{"compound": "zincblende BAs", "system": "chlorine on the arsenic site, 1 out of 27", "method": "r2SCAN", "lattice parameter along the a axis [Å]": 4.802, "average nearest-neighbor distance at the 4-coordinate dopant site [Å]": 2.348, "change in average atomic volume [%]": 0.970}
{"compound": "WRh3", "space_group": "P63/mmc", "system": "In substituting for W, 1 in 6", "method": "r2SCAN", "lattice parameter along the a axis [Å]": 5.472, "lattice constant c [Å]": 4.379, "average nearest-neighbor distance at the 12-coordinate dopant site [Å]": 2.768, "change in average atomic volume [%]": 1.092}